With sX-LDA, we obtain for orthorhombic ordered LaSe1.5S0.5 (space group Imm2) (remark: doubtful: it includes the strain energy of another functional's geometry) a LaSe2–LaS2 mixing energy (Immm endmembers as reference) of 24.28 meV per atom.